First-principles data

With GGA-PBEsol, we obtain for a neutral Cu-on-S antisite (next to 2 Cu and 4 Ga) in CuGaS2 (P4/mmm) (32-atom cell) an electronic density of states near the Fermi level (within about 0.4 eV) of 0.371 states/eV per atom.

Calculations on a 2D form of SnCuO2 with GGA-PBE (remark: doubtful) yield an electronic density of states near the Fermi level (within about 0.4 eV) of 0.346 states/eV per atom.